Calculated properties

Calculations on La2IrRhAu in Pm, no. 6 with r2SCAN+SOC (remark: doubtful: it includes the strain energy of another functional's geometry) yield a formation energy referenced to the Cmmm phases of La2Rh2Au and La2Ir2Au of 4.049 meV per atom.